Calculated properties

PBEsol gives Al1 In5 P6 (Pmm2) a longitudinal sound velocity vl (polycrystalline) of 5.094 km s⁻¹, a transverse wave speed cT in a polycrystalline solid of 2.772 km s⁻¹ and a Debye temperature derived from elastic moduli of 317.1 K.
PBEsol predicts that BaSrTe2 (R3m) has a longitudinal sound velocity vl (polycrystalline) of 3.322 km s⁻¹, a transverse wave speed cT in a polycrystalline solid of 1.854 km s⁻¹ and a Debye temperature derived from elastic moduli of 181.2 K.
When CdTe (F-43m) is measured, the longitudinal speed of sound is 3.35 km/s (zincblende), the transverse speed of sound is 1.7 km/s (zincblende, 300 K) and the Debye temperature is 162 K (cubic, 300 K). PET-OMAD-S (machine-learned potential) predicts that zincblende cadmium telluride (F-43m) has a longitudinal sound velocity vl (polycrystalline) of 3.183 km s⁻¹, a transverse wave speed cT in a polycrystalline solid of 1.528 km s⁻¹ and a Debye temperature derived from elastic moduli of 157.5 K.
PBEsol gives ordered Ta1.5Nb2.5Al0.5Ga0.5Ge (P1) a longitudinal sound velocity vl (polycrystalline) of 5.723 km s⁻¹, a transverse wave speed cT in a polycrystalline solid of 3.252 km s⁻¹ and a Debye temperature derived from elastic moduli of 421.4 K.